Calculated properties

trigonal Ti$_{6}$N$_{2}$O [P$\bar{3}$1m], $\mathrm{Ti_{i}}^{0}$ defect, calculated in a cell of 27 atoms
functional: PBEsol
electronic density of states near the Fermi level (within about 0.4 eV): 0.697 states/eV per atom

TiIrSi [Pnma], neutral Ti-on-Ir antisite, 24-atom cell, from the pure elements
functional: HSE06
remark: doubtful: it includes the strain energy of another functional's geometry
ΔE$_{f}$: 1.53 eV

NiTaO4 [I41md], (100) surface, 9.8 Å film
functional: HSE06
remark: doubtful: two programs disagree under PBEsol
maximum local spin moment: 1.712 Bohr magnetons

MgLaCu [P-62m], (10-10) surface, 19.8 Å film
functional: LDA
electronic density of states near the Fermi level (within about 0.2 eV): 1.024 states/eV per atom

rhombohedral NiPtO$_{3}$ [R$\bar{3}$]
functional: r2SCAN
remark: not the ground state
a: 5.152 Å
lattice parameter c: 13.70 Å
volumetric mass density: 9.549 g cm⁻³
mean nearest-neighbor separation: 1.994 Å
minimum distance between any two atoms: 1.988 Å

trigonal ZrOsAs [P31m], $\mathrm{Al_{As}}$ defect (next to 6 Os and 3 Zr), sublattice concentration 1/9
functional: LDA
remark: doubtful: the cells may differ in a second way, such as a distortion that only some of them made, so their differences needn't come from the stated change
electronic density of states near the Fermi level (within about 0.4 eV): 0.459 states/eV per atom

trigonal MgTlO$_{6}$I (11$\bar{2}$0) [P312], thickness t = 10.4 Å
functional: optPBE-vdW
ionization energy: 7.80 eV

trigonal Ba$_{3}$Fe$_{2}$BiO$_{9}$ [P$\bar{3}$m1]
functional: PBEsol
electronic density of states near the Fermi level (within about 0.4 eV): 0.253 states/eV per atom
spin polarization around the Fermi energy: -13.46 %
maximum local spin moment: 2.762 Bohr magnetons

tetragonal TaMoN [P4/nmm], $\mathrm{La_{Ta}}$ defect, sublattice concentration 1/8
functional: optB88-vdW
electronic density of states near the Fermi level (within about 0.4 eV): 0.290 states/eV per atom

W$_{2}$Se$_{3}$Te, $\mathrm{S_{Se}}$ defect (site 1 of 3) in a sheet, x_S = 16.7%
functional: HSE03
remark: doubtful
ionization energy: 5.46 eV

Zr6CuAs2 [P-62m], (10-10) surface, 19.2 Å film
functional: LDA
remark: doubtful: it includes the strain energy of another functional's geometry
γ$_{surf}$: 1.86 J/m2

orthorhombic Pd$_{4}$Si [Fdd2], $\mathrm{Ge_{Si}}$ defect, x_Ge = 25%
functional: WC
electronic density of states near the Fermi level (within about 0.4 eV): 0.486 states/eV per atom

rhombohedral CrNbCN (11$\bar{2}$0) [R3m], thickness t = 9.2 Å
functional: r2SCAN
electronic density of states near the Fermi level (within about 0.2 eV): 0.265 states/eV per atom
spin polarization around the Fermi energy: -8.50 %
maximum local spin moment: 2.722 Bohr magnetons

SrYAuSe3 [P21/m]
functional: r²SCAN+D3(BJ)
direction-averaged hole mass m$_{h}$ (harmonic mean): 0.429 m0

cubic ReO3 [Pm-3m], N substituting for O, 4.17% N
functional: r2SCAN
remark: doubtful
electronic density of states near the Fermi level (within about 0.4 eV): 0.227 states/eV per atom

Ca2Ir3Rh [R-3m]
functional: r2SCAN
formation energy: -0.52 eV per atom

monoclinic Pt$_{2}$AgB [P2$_{1}$/m]
functional: r²SCAN+SOC
remark: doubtful: it includes the strain energy of another functional's geometry
formation energy: -0.19 eV per atom

hexagonal Y$_{2}$SnC (11$\bar{2}$0) [P6$_{3}$/mmc], thickness t = 7.2 Å
functional: HSE06
remark: doubtful: it includes the strain energy of another functional's geometry
γ$_{surf}$: 1.15 J/m2

Co2NiAl5 [I4mm]
functional: v2-sregTM
electronic density of states near the Fermi level (within about 0.2 eV): 0.535 states/eV per atom

tetragonal Cs$_{4}$TeHI [I4mm], $\mathrm{V_{Cs}}^{0}$ defect (next to 2 H), calculated in a cell of 35 atoms
functional: r²SCAN+D3(BJ)-ATM
computed largest E$_{g}$ near the Fermi energy: 2.585 eV
computed energy gap between occupied and unoccupied states: 0.000 eV

Ca2YZn3 [P4/mmm], (110) surface, 5.0 Å film
functional: HSE06
computed electronic band gap: 0.00 eV

D03 Fe$_{3}$Ga, $\mathrm{Hg_{Ga}}$ defect, x_Hg = 12.5%
functional: v2-sregTM
remark: doubtful: the average over energy may be far from the value at the Fermi level itself, and can even change the other way
electronic density of states near the Fermi level (within about 0.4 eV): 0.900 states/eV per atom
spin polarization around the Fermi energy: -41.68 %

cubic Ba$_{2}$OsH$_{6}$ (111) [Fm$\bar{3}$m], thickness t = 13.8 Å
functional: HSE06
ionization energy: 3.24 eV

orthorhombic HfPd$_{6}$Zn$_{5}$ [Cmmm], $\mathrm{V_{Pd}}^{0}$ defect (next to 2 Hf, 4 Pd and 6 Zn), 36-atom supercell, elemental reference states
functional: HSE06
remark: doubtful: it includes the strain energy of another functional's geometry
ΔE$_{f}$: 2.27 eV

Sc5TeSe5 [P-1], Cl substituting for Se (site 3 of 3), 1 in 15
functional: optB88-vdW
remark: doubtful: it includes the strain energy of another functional's geometry
substitution energy: 0.14 eV

tetragonal AuAg$_{2}$GeSe$_{4}$ [I$\bar{4}$], $\mathrm{Sb_{Ag}}$ defect (site 2 of 2), sublattice concentration 1/8
functional: PBEsol
electronic density of states near the Fermi level (within about 0.4 eV): 0.402 states/eV per atom

W4Ir5Zn [P4/mmm], (101) surface, 11.0 Å film
functional: r2SCAN
electronic density of states near the Fermi level (within about 0.2 eV): 0.694 states/eV per atom

monoclinic NaSbSeS [P2/m]
functional: optB88-vdW
conduction-band effective mass: 0.20 m0

tetragonal Ba$_{2}$TaRuO$_{6}$ [P4/mmm], $\mathrm{N_{O}}$ defect (next to 2 Ta), sublattice concentration 1/24
functional: LDA
electronic density of states near the Fermi level (within about 0.4 eV): 0.344 states/eV per atom
total spin magnetic moment of the cell: 0.001 Bohr magnetons
maximum local spin moment: 0.000 Bohr magnetons

orthorhombic Cu$_{2}$NiO$_{3}$ (100) [Pmmn], thickness t = 7.9 Å
functional: PBEsol
remark: not the ground state; doubtful
electronic density of states near the Fermi level (within about 0.2 eV): 0.512 states/eV per atom
spin polarization around the Fermi energy: 5.80 %
maximum local spin moment: 1.064 Bohr magnetons

hexagonal LaRhP (11$\bar{2}$0) [P6$_{3}$/mmc], thickness t = 8.2 Å
functional: r2SCAN
E$_{vac}$ − E$_{F}$: 3.51 eV

stannite Cu2HgGeS4 [I-42m], Pt substituting for Hg, 1 in 4
functional: PBEsol
substitution energy: 0.77 eV